AuCsSe2 (Cmcm) / r2SCAN with spin–orbit coupling / r2SCAN E_g w/ SOC 1.06 eV
C4H10K2O12P4Zn2 (P-1) / r2SCAN+rVV10 / ratio of bulk modulus to shear modulus 1.83 / v_l 5.09 km s⁻¹ / sound velocity v_T (shear mode) 2.86 km s⁻¹ / mean acoustic wave velocity 3.19 km s⁻¹ / Debye temperature T_D 427 K / minimum lattice thermal conductivity 1.2 W/m·K
Y5CuAu4 (P4/mmm) / DFT-r2SCAN / electron occupation of the 4d subshell per yttrium atom 2.2 / yttrium 4d band centre (filled states only, Fermi level at zero) -2.45 eV / electron occupation of the 3d subshell per copper atom 9.7 / copper 3d band centre (filled states only, Fermi level at zero) -3.00 eV / electron occupation of the 5d subshell per gold atom 9.6 / gold 5d band centre (filled states only, Fermi level at zero) -5.07 eV
BeCd4Te5 (I-4) / r2SCAN+rVV10 / zz component of the Cd electric-field-gradient tensor in its principal axis system 2.18 ×10²¹ V/m² / asymmetry parameter η of the Cd EFG tensor 0.47 / zz component of the Be electric-field-gradient tensor in its principal axis system 0.008 ×10²¹ V/m² / asymmetry parameter η of the Be EFG tensor 0.00 / magnitude of C_Q(Be) 0.0097 MHz / highest Be NQR frequency 0.0049 MHz